With r2SCAN on HSE06 geometries, we obtain for a nearest-neighbor Ca_{Ga}–Al_{Ga} pair in gallium mononitride (charge 0, spin 1/2, about C1 symmetry, nucleus: N with 3 Ga at 1.96 to 1.98 Å and 1 Ca at 2.26 Å, with the most spin) (remark: in a test radical the isotropic part was over 25% off the all-electron value) an isotropic ¹⁴N hyperfine coupling a of 42.3 MHz and an axial ¹⁴N hyperfine coupling b (A∥ = a + 2b) of 30.1 MHz.